Calculated properties

When the neutral N interstitial in monoclinic Cu4Te2S (space group #11) (28-atom cell) is calculated with AM05, the density of states within about 0.4 eV of the Fermi energy is 0.475 states/eV per atom.
We ran LDA on neutral antisite Ni on the Hf sublattice (next to 7 Hf, 4 Ni and 4 Ta) in orthorhombic Ni2TaHf3 (space group #42) (36-atom cell) and found that its density of states within about 0.4 eV of the Fermi energy is 1.008 states/eV per atom.
We ran PBEsol on Ti replacing Sc in tetragonal Pt2Hf2Sc (space group #127) (1 in 6) and found that its density of states within about 0.4 eV of the Fermi energy is 0.945 states/eV per atom.
We ran vdW-DF2 on tetragonal Al8Cr4Yb (space group #139) and found that its density of states within about 0.4 eV of the Fermi energy is 0.778 states/eV per atom.
We ran PBEsol on neutral antisite Co on the Al sublattice (next to 6 Al, 4 Co, 2 Ni and 2 Rh) in orthorhombic Al6Ni3Co2Rh (space group #38) (24-atom cell) and found that its density of states within about 0.4 eV of the Fermi energy is 0.621 states/eV per atom, its near-EF spin polarization is -19.07 %, its net spin magnetization integrated over the cell is 3.796 μB and its largest on-site spin moment is 1.619 μB.
We ran r2SCAN on a neutral Lu vacancy in Rh2Lu Laves phase (24-atom cell) and found that its density of states within about 0.4 eV of the Fermi energy is 0.740 states/eV per atom.
We ran PBEsol on Cu replacing Au in tetragonal AuRu2Nb2 (space group #127) (1 in 6) and found that its density of states within about 0.4 eV of the Fermi energy is 0.678 states/eV per atom.
We ran AM05 on a neutral Rh vacancy (site 3 of 3) in orthorhombic Rh5V3 (space group #38) (32-atom cell) and found that its density of states within about 0.4 eV of the Fermi energy is 1.081 states/eV per atom.